DFT results

When trigonal CaYRh2As2 (space group P-3m1) is calculated with r2SCAN, the resistivity times mean free path along worst axis is 30.4 ×10⁻¹⁶ Ω m². When orthorhombic Zr3IrAl3 (space group Cmcm) is calculated with r2SCAN, the resistivity times mean free path along worst axis is 36.2 ×10⁻¹⁶ Ω m². When rhombohedral Sc2Pd3Sn2 (space group R3m) is calculated with r2SCAN, the resistivity times mean free path along worst axis is 16.7 ×10⁻¹⁶ Ω m². When triclinic AgSb (space group P-1) is calculated with r2SCAN, the resistivity times mean free path along worst axis is 55.8 ×10⁻¹⁶ Ω m². When rhombohedral Sc4Pd2CuIn (space group R-3m) is calculated with r2SCAN, the resistivity times mean free path along worst axis is 14.0 ×10⁻¹⁶ Ω m². We ran r2SCAN on trigonal Fe3Co4Ge2 (space group P-3m1) and found that its resistivity times mean free path along worst axis is 14.8 ×10⁻¹⁶ Ω m² and its spin polarisation of current is 89 %. When monoclinic SiTeSe (space group C2/m) is calculated with r²SCAN+rVV10, the resistivity times mean free path along worst axis is 874 ×10⁻¹⁶ Ω m². We ran r2SCAN on rhombohedral LaRhIr2 (space group R-3m) and found that its resistivity times mean free path along worst axis is 15.8 ×10⁻¹⁶ Ω m². We ran r2SCAN on triclinic Ni2Pt3 (space group P-1) and found that its resistivity times mean free path along worst axis is 12.5 ×10⁻¹⁶ Ω m² and its spin polarisation of current is 24 %. When trigonal Ti2V3Mo4 (space group P-3m1) is calculated with r2SCAN, the resistivity times mean free path along worst axis is 9.39 ×10⁻¹⁶ Ω m². When tetragonal Y2RuIr (space group P4/mmm) is calculated with r2SCAN, the resistivity times mean free path along worst axis is 11.8 ×10⁻¹⁶ Ω m². We ran r2SCAN on orthorhombic NbCoRu2 (space group Amm2) and found that its resistivity times mean free path along worst axis is 17.4 ×10⁻¹⁶ Ω m². We ran r2SCAN on tetragonal Sc5RuAu4 (space group P4/mmm) and found that its resistivity times mean free path along worst axis is 11.5 ×10⁻¹⁶ Ω m². When tetragonal ordered YZn2Ga0.5Al1.5 (space group P-4m2) is calculated with r2SCAN, the resistivity times mean free path along worst axis is 29.7 ×10⁻¹⁶ Ω m². When monoclinic IrTe5 (space group C2/m) is calculated with r²SCAN+rVV10, the resistivity times mean free path along worst axis is 19.2 ×10⁻¹⁶ Ω m². When hexagonal PdPtAg2 (space group P63/mmc) is calculated with r2SCAN, the resistivity times mean free path along worst axis is 18.3 ×10⁻¹⁶ Ω m². When tetragonal Sr4Ag3Bi8 (space group P-4m2) is calculated with r²SCAN+rVV10, the resistivity times mean free path along worst axis is 48.7 ×10⁻¹⁶ Ω m². When tetragonal Mn3Pt4Al (space group I4/mmm) is calculated with r2SCAN, the resistivity times mean free path along worst axis is 25.3 ×10⁻¹⁶ Ω m². When monoclinic La3Rh2Au4 (space group C2/m) is calculated with r2SCAN, the resistivity times mean free path along worst axis is 32.0 ×10⁻¹⁶ Ω m². We ran r2SCAN on monoclinic La3GaSi (space group P21/m) and found that its resistivity times mean free path along worst axis is 78.9 ×10⁻¹⁶ Ω m². We ran r2SCAN on orthorhombic TiTa5Mn6 (space group Cmmm) and found that its resistivity times mean free path along worst axis is 15.8 ×10⁻¹⁶ Ω m². When tetragonal YScInGa (space group P4mm) is calculated with r2SCAN, the resistivity times mean free path along worst axis is 20.1 ×10⁻¹⁶ Ω m². When orthorhombic Nb3CrB7 (space group Cmcm) is calculated with r2SCAN, the resistivity times mean free path along worst axis is 19.1 ×10⁻¹⁶ Ω m² and the spin polarisation of current is -1 %. We ran r2SCAN on tetragonal NbIr4Al5 (space group P4/mmm) and found that its resistivity times mean free path along worst axis is 25.2 ×10⁻¹⁶ Ω m². We ran r2SCAN on orthorhombic La2RhAgZn4 (space group Amm2) and found that its resistivity times mean free path along worst axis is 22.4 ×10⁻¹⁶ Ω m². When hexagonal ordered Hf0.5Zr0.5Cu2Al (space group P-6m2) is calculated with r2SCAN, the resistivity times mean free path along worst axis is 20.2 ×10⁻¹⁶ Ω m². When orthorhombic YCoAl (space group Pnma) is calculated with r2SCAN, the resistivity times mean free path along worst axis is 31.2 ×10⁻¹⁶ Ω m². When PdPtCuAu (space group P4mm) is calculated with r2SCAN, the resistivity times mean free path along worst axis is 13.0 ×10⁻¹⁶ Ω m². When monoclinic Ag6SF5 (space group C2/m) is calculated with r2SCAN, the resistivity times mean free path along worst axis is 93.1 ×10⁻¹⁶ Ω m². When orthorhombic Sc6In5Al (space group Cmmm) is calculated with r2SCAN, the resistivity times mean free path along worst axis is 18.6 ×10⁻¹⁶ Ω m². We ran r2SCAN on orthorhombic Th2CoB10 (space group Pbam) and found that its resistivity times mean free path along worst axis is 37.3 ×10⁻¹⁶ Ω m². We ran r²SCAN+rVV10 on rhombohedral YbPb2P2 (space group R-3m) and found that its resistivity times mean free path along worst axis is 127 ×10⁻¹⁶ Ω m².